DFT results

Calculations on BiAuO2 (space group R-3m) with r²SCAN yield a total magnetic moment per atom of 0.00 Bohr magnetons per atom.
With r²SCAN, we obtain for Hf7ZrO16 (space group P1) a total magnetic moment per atom of 0.00 Bohr magnetons per atom.
Calculations on tetradymite (Bi14Te13S8) with HSE06+D3 yield a total magnetic moment per atom of 0.00 Bohr magnetons per atom.
Calculations on Hg5Se4S (space group R3m) with r²SCAN yield a total magnetic moment per atom of 0.00 Bohr magnetons per atom.